| crystal | symmetry | system | theory | remark | result |
|---|---|---|---|---|---|
| Rb2MoWCl12 | R-3m | - | LDA | - | electronic density of states near the Fermi level (within about 0.4 eV) 0.617 states/eV per atom; spin polarisation in the vicinity of the Fermi level 47.93 %; highest spin magnetic moment among all atomic sites 0.920 μ_B |
| CaTi₂IrO₈ | Cmmm, orthorhombic | - | r2SCAN | - | electronic density of states near the Fermi level (within about 0.4 eV) 0.407 states/eV per atom |
| Sr₄YTe₅ | I4/m, tetragonal | neutral missing Te atom (next to 4 Sr and 2 Y), 30-atom cell | PBEsol | - | electronic density of states near the Fermi level (within about 0.4 eV) 0.369 states/eV per atom |
| SrAg9Zn3 | C2/m | neutral O interstitial, 26-atom cell | r2SCAN | - | electronic density of states near the Fermi level (within about 0.4 eV) 0.295 states/eV per atom |
| ZrNbMoIr | F4̄3m, cubic | - | optB88-vdW | - | electronic density of states near the Fermi level (within about 0.4 eV) 0.497 states/eV per atom |
| TaNb6Pd | I4/mmm | neutral Nb-on-Pd antisite, 32-atom cell | r2SCAN | - | electronic density of states near the Fermi level (within about 0.4 eV) 0.939 states/eV per atom |
| Y₂AgSn | P4/mmm, tetragonal | neutral missing Sn atom, 32-atom cell | rMS-RPBEl | - | electronic density of states near the Fermi level (within about 0.4 eV) 0.834 states/eV per atom |
| TiNiGe | P4/nmm, tetragonal | Hf replacing Ti, 1 in 8 | PBEsol | - | electronic density of states near the Fermi level (within about 0.4 eV) 0.569 states/eV per atom |
| Mg₂RhAl₃ | R3̄m, rhombohedral | Ru replacing Rh, 1 in 4 | HSE06 | - | electronic density of states near the Fermi level (within about 0.4 eV) 0.293 states/eV per atom |
| Li2NiIn | F-43m | Co substituting for Ni, 25% Co | WC | - | electronic density of states near the Fermi level (within about 0.4 eV) 0.550 states/eV per atom; spin polarisation in the vicinity of the Fermi level -11.32 %; total spin moment ms of the cell 0.797 μ_B; highest spin magnetic moment among all atomic sites 1.006 μ_B |
| LaAl₂Si₂ | P3̄m1, trigonal | - | r2SCAN+SOC | - | electronic density of states near the Fermi level (within about 0.4 eV) 0.327 states/eV per atom |
| Hf₃Zr₃CN₅ | Pmm2, orthorhombic | neutral interstitial O, 24-atom cell | PBEsol | - | electronic density of states near the Fermi level (within about 0.4 eV) 0.245 states/eV per atom |
| CaLa2Pt2 | P4/mbm | neutral La vacancy, 30-atom cell | PBEsol | - | electronic density of states near the Fermi level (within about 0.4 eV) 0.730 states/eV per atom |
| ordered Sn₀.₁₂₅Ge₀.₇₅Si₀.₁₂₅ | Cm, monoclinic | neutral missing Ge atom (site 5 of 12), 32-atom cell | HSE06 | - | electronic density of states near the Fermi level (within about 0.4 eV) 0.091 states/eV per atom |
| Ta₂Sn₃S₂Se₈ | P3m1, trigonal | neutral missing Se atom (site 6 of 8), 45-atom cell | LDA | - | electronic density of states near the Fermi level (within about 0.4 eV) 0.337 states/eV per atom |
| Mg4Ta3TiN8 | R-3m | - | PBEsol | - | electronic density of states near the Fermi level (within about 0.4 eV) 0.268 states/eV per atom |
| In₂Au₄SbBi | I4/mmm, tetragonal | neutral missing In atom, 32-atom cell | PBEsol | doubtful: it relaxed to a cell whose proportions differ from the given one's by over 8% | electronic density of states near the Fermi level (within about 0.4 eV) 0.426 states/eV per atom |
| Sr₂Ag₄BiSb₃ | P4̄m2, tetragonal | Ge replacing Sb (4-fold site), 1 in 12 | PBEsol | - | electronic density of states near the Fermi level (within about 0.4 eV) 0.253 states/eV per atom |
| Sn₇Ge₄Si₃ | Cm, monoclinic | As replacing Ge (next to 3 Ge and 1 Sn), 1 in 12 | PBEsol | - | electronic density of states near the Fermi level (within about 0.4 eV) 0.175 states/eV per atom |
| Mg₃NiIn₃Ge₂ | P31m, trigonal | neutral missing In atom, 27-atom cell | r2SCAN | - | electronic density of states near the Fermi level (within about 0.4 eV) 0.318 states/eV per atom |
| Pt₇Cu₅ | P4mm, tetragonal | Ni replacing Pt (site 4 of 7), 14.3% Ni | r2SCAN | - | electronic density of states near the Fermi level (within about 0.4 eV) 0.857 states/eV per atom; spin polarisation in the vicinity of the Fermi level -14.78 %; total spin moment ms of the cell 1.506 μ_B; highest spin magnetic moment among all atomic sites 0.860 μ_B |
| YbPd₂Si₂ | I4/mmm, tetragonal | neutral missing Yb atom, 25-atom cell | revTPSS | - | electronic density of states near the Fermi level (within about 0.4 eV) 0.520 states/eV per atom |
| RuSn₂ | I4/mcm, tetragonal | - | r2SCAN+SOC | - | electronic density of states near the Fermi level (within about 0.4 eV) 0.618 states/eV per atom |
| Y₂HfPt₃Si₄ | P4̄m2, tetragonal | neutral Hf self-interstitial, 30-atom cell | PBEsol | - | electronic density of states near the Fermi level (within about 0.4 eV) 0.452 states/eV per atom |